Computed values

Within HSE06 hybrid DFT, trigonal RuFeBaO6 in P312 is found to have a theoretical direct gap E_g^dir of 0.88 eV.
Within HSE06 hybrid DFT, tetragonal KTeOF3 in P42/n is found to have a theoretical direct gap E_g^dir of 5.77 eV, a theoretical electronic band gap E_g with SOC included of 5.69 eV and a theoretical smallest same-k valence-to-conduction gap with SOC of 5.72 eV.
LiInPu2Cl8 in P2/m was studied in r2SCAN+rVV10, where its theoretical direct gap E_g^dir equals 1.06 eV and its theoretical electronic band gap E_g with SOC included equals 0.91 eV.
Mg2SiO4 in P-3m1 was studied in GW (G₀W₀@r2SCAN), where its theoretical direct gap E_g^dir equals 8.35 eV, its quasiparticle renormalization factor Z at the VBM equals 0.81 and its Z(CBM) equals 0.87. As measured, Mg2SiO4 (forsterite, Pnma) has a band gap of 8.8 eV (298 K, approximate value).